Calculated properties

## GaAlB2N4 (space group Cm), (010) surface, 7.1 Å film
PET-OMat-S+D3(BJ) (machine-learned potential) results
E_surf: 1.62 J/m^2

## (11-20)-oriented rhombohedral Pb2SSe surface (space group R-3m), film 6.5 angstroms in thickness
PET-OMAD-S (machine-learned potential) results
E_surf: 0.63 J/m^2

## (001)-oriented monoclinic PdSeS surface (space group P2_1/c), film 11.3 angstroms in thickness
PW91 results
remark: doubtful: it includes the strain energy of another functional's geometry
E_surf: 0.56 J/m^2

## alpha-quartz SiO2 (space group P3221), (0001) surface, 5.5 Å film
SevenNet-0 (machine-learned potential) results
E_surf: 2.22 J/m^2
observed: SiO2 (quartz, P3121): mean surface energy 0.78 J/m² (powder)

## (010)-oriented monoclinic Si3GeC2 surface (space group Cc), film 5.0 angstroms in thickness
rSCAN results
remark: doubtful: it includes the strain energy of another functional's geometry
E_surf: 1.53 J/m^2

## (11-20)-oriented rhombohedral NiCu2Al surface (space group R-3m), film 3.9 angstroms in thickness
MACE-MPA-0 (machine-learned potential) results
E_surf: 1.41 J/m^2

## (001)-oriented bcc Nb surface, film 9.8 angstroms in thickness
PET-OMAD-S (machine-learned potential) results
E_surf: 2.42 J/m^2
observed: Nb (Im-3m): mean surface energy 2.1 J/m² (high temperature, near melting point)

## chalcopyrite CuInSe2 (space group I-42d), (110) surface, 6.1 Å film
DFT-PBE results
E_surf: 0.34 J/m^2

## Zr3Ga2 (space group P4/mbm), (100) surface, 7.3 Å film
PET-OMAD-S (machine-learned potential) results
E_surf: 2.01 J/m^2

## (110)-oriented tetragonal Cr2In surface (space group I4/mmm), film 6.4 angstroms in thickness
SevenNet-l3i5 (machine-learned potential) results
E_surf: 1.60 J/m^2

## (110)-oriented delta-TiH2 surface, film 4.6 angstroms in thickness
MACE-MPA-0 (machine-learned potential) results
E_surf: 1.84 J/m^2

## (110)-oriented tetragonal Zr2CN surface (space group P4/mmm), film 9.3 angstroms in thickness
WC results
remark: doubtful: it includes the strain energy of another functional's geometry
E_surf: 1.61 J/m^2

## (100)-oriented orthorhombic AgCuS surface (space group Cmcm), film 7.8 angstroms in thickness
DFT-PBE results
E_surf: 0.24 J/m^2

## RuPt (space group Pmn21), (100) surface, 8.2 Å film
PET-OMat-S (machine-learned potential) results
E_surf: 2.47 J/m^2

## (010)-oriented monoclinic MgCd4STe4 surface (space group Cm), film 9.1 angstroms in thickness
MACE-MPA-0 (machine-learned potential) results
E_surf: 0.19 J/m^2

## (001)-oriented B20-type MnGe surface, film 9.5 angstroms in thickness
MACE-MPA-0 (machine-learned potential) results
E_surf: 1.24 J/m^2

## (10-10)-oriented trigonal Mg2ZnO3 surface (space group P-3m1), film 10.4 angstroms in thickness
rigid-ion Morse (force field) results
E_surf: 2.78 J/m^2

## (11-20)-oriented trigonal MgCd2O3 surface (space group P3m1), film 3.5 angstroms in thickness
DFT (r2SCAN) results
E_surf: 0.84 J/m^2

## (0001)-oriented hcp Ni surface (space group P6_3/mmc), film 4.0 angstroms in thickness
PET-OMat-S (machine-learned potential) results
E_surf: 1.93 J/m^2
observed: Ni (Fm-3m): mean surface energy 2.385 J/m² (high temperature, printed temperature unit doubtful)

## (110)-oriented cubic ZrC surface, film 6.6 angstroms in thickness
DFT (r2SCAN) results
E_surf: 3.28 J/m^2
observed: ZrC (Fm-3m): mean surface energy 0.9 J/m²

## CaGa2C2 (space group P2/m), (110) surface, 10.2 Å film
PET-OMat-S (machine-learned potential) results
E_surf: -0.12 J/m^2

## (11-20)-oriented hexagonal HfZrN2 surface (space group P-6m2), film 9.4 angstroms in thickness
DFT-PBEsol results
E_surf: 2.82 J/m^2

## (100)-oriented monoclinic Co2GeSi surface (space group P2_1), film 18.1 angstroms in thickness
DFT (LDA) results
remark: doubtful: it includes the strain energy of another functional's geometry
E_surf: 1.93 J/m^2

## (101)-oriented beta-Sn surface (space group I4_1/amd), film 17.0 angstroms in thickness
DFT (LDA) results
E_surf: 0.60 J/m^2
observed: Sn (I41/amd): mean surface energy 0.673 J/m² (at melting point, in vacuum, zero creep)

## (11-20)-oriented rhombohedral TlYS2 surface (space group R-3m), film 5.9 angstroms in thickness
vdW-DF-C09 results
E_surf: 1.04 J/m^2

## (100)-oriented orthorhombic Zn3SSe2 surface (space group Cmc2_1), film 17.6 angstroms in thickness
DFT-PBEsol results
E_surf: 0.38 J/m^2

## (001)-oriented tetragonal CaC2 surface (space group I4/mmm), film 6.3 angstroms in thickness
DFT (LDA) results
remark: doubtful: it includes the strain energy of another functional's geometry
E_surf: 0.91 J/m^2

## (010)-oriented monoclinic AuAlAsBr surface (space group Cc), film 22.8 angstroms in thickness
r2SCAN+D4 results
remark: doubtful: it includes the strain energy of another functional's geometry
E_surf: 0.42 J/m^2

## (11-20)-oriented rhombohedral TiHfCN surface (space group R3m), film 9.4 angstroms in thickness
DFT-PBE results
remark: doubtful: it includes the strain energy of another functional's geometry
E_surf: 3.24 J/m^2

## Li2AuGa (space group F-43m), (110) surface, 8.7 Å film
PET-OMat-S (machine-learned potential) results
E_surf: 0.76 J/m^2

## (11-20)-oriented trigonal Ti2CN surface (space group P-3m1), film 9.0 angstroms in thickness
PET-OMat-S (machine-learned potential) results
E_surf: 2.87 J/m^2

## (0001)-oriented alpha-quartz GeO2 surface, film 7.6 angstroms in thickness
PET-OMat-S (machine-learned potential) results
E_surf: 0.84 J/m^2